Simulation summary

1. neutral OV center in 3C-SiC with a back C atom under (−2, −0.9, −2)% strain: r2SCAN with broken-symmetry determinants singlet–triplet gap (ES − ET) 0.12 eV
2. ClV⁺ in 3C-SiC with side Sn+Ge and back Sn at (−0.8, +2, 0)% strain: r2SCAN energies of spin-polarised determinants singlet–triplet gap (ES − ET) 0.091 eV